DFT results

compound; space group; case; method; remark; result
strontium gold nitride (Sr2AuN); Cmcm, No. 63; Au and Sr on each other's sites, charge: 0; DFT-r2SCAN; -; formation energy of a close antisite pair 2.50 eV
C20H10F2N2O2; P-1, No. 2; vacant H site (Va_H), site 2i at 0.11 0.28 0.38, in equilibrium with the phases into which the crystal would decompose; r2SCAN+rVV10 with HSE06 band edges; further charges may be stable; formation energy with the Fermi level at midgap 2.19 eV
zinc vanadium oxide (ZnV3O8); Iba2, No. 45; (010) facet, terminated by half a layer of O over half a layer of O and O; r2SCAN+U; -; calculated forbidden gap width at the crystal surface 1.15 eV
BiTeI; P21/m, No. 11; Bi antisite on the Te site (Bi_Te); DFT-HSE06; further charges may be stable; "transition level ε(+3/0) measured from the VBM 0.35 eV; transition level ε(+3/0) measured down from the CBM 1.38 eV; transition level ε(0/-1) measured from the VBM 0.58 eV; transition level ε(0/-1) measured down from the CBM 1.15 eV"
potassium neodymium tungsten oxide (KNdW2O8); C2/m, No. 12; (11-1) facet, terminated by O over O; DFT-r2SCAN; 4f levels left out; direction-averaged surface stress (tensile positive) 1.3 N/m
Sc7SiS5; Cmcm; neutral S vacancy, site 4a at 0 0 0, S-rich; DFT-r2SCAN; -; "unrelaxed E_form 4.36 eV; change in net magnetic moment 0.0 μ_B"
yttrium nickel antimonide (YNiSb); F-43m, No. 216; (111) facet, terminated by Sb over Ni; DFT-r2SCAN; -; work function Φ 5.1 eV
YPt2Sn intermetallic; P63/mmc, No. 194; -; DFT-r2SCAN; -; cell volume per atom 20 Å^3/atom
strontium ruthenium oxide (SrRuO3); P21/m, No. 11; (11-1) facet, terminated by O over O and Ru; DFT-r2SCAN; -; displacement of surface oxygen atoms away from the middle of the slab -0.25 Å
ErHg3 intermetallic; P63/mmc, No. 194; (10-11) facet, terminated by 2 Hg over ErHg; DFT-r2SCAN; -; surface energy 0.8 J m⁻²
AlB2-type NbB2; P6/mmm, No. 191; -; DFT-r2SCAN; -; cell volume per atom 9 Å^3/atom
lanthanum titanium antimonide (La3TiSb5); P63/mcm, No. 193; (10-10) facet, terminated by La over Sb; r2SCAN+rVV10; -; work function Φ 3.3 eV
strontium aluminum arsenide (Sr3Al2As4); C2/c, No. 15; As antisite on the Al site (As_Al); r2SCAN+rVV10 with HSE06 band edges; -; PL FWHM (300 K, hole capture, initial charge -1) 0.39 eV
titanium tantalum oxide (TiTaO4); Cmmm, No. 65; -; DFT-r2SCAN; -; "local magnetic moment on Ti 0.49 μ_B; local magnetic moment on Ta 0.10 μ_B"
yttrium aluminum sulfide (YAlS3); Pnma, No. 62; (010) facet, terminated by half a layer of Al over S, from the bulk band edges; DFT-r2SCAN; -; EA 3.3 eV
SrLaSbTe; R3m, No. 160; vacant Te site (Va_Te); r2SCAN+rVV10 with HSE06 band edges; further charges may be stable; "unpaired-spin count for q = +2 0.00; unpaired-spin count for q = +1 1"